Calculated properties

formula & case & method & remark & log10 of the reaction probability per collision from the gas (300 °C, if the layer doesn't block it) \\
\hline
reaction Ru(PhEt)(chd)* → Ru(cyclo[CH2CHCHCHCHCH])(PhEt)* + H* on Ru(0001) precovered with 10.1 H per nm² & 1.59 nm² cell, PhEt: ethylbenzene, chd: 1,3-cyclohexadiene & harmonic transition-state theory on optB88-vdW//rev-vdW-DF2 & the same calculation in rev-vdW-DF2 missed its lab check on clean surfaces' barriers; the search may have missed a lower arrangement of the layer; any barrier to entering the layer is left out; may be too fast, as any rise to the separated fragments isn't counted & -0.2 \\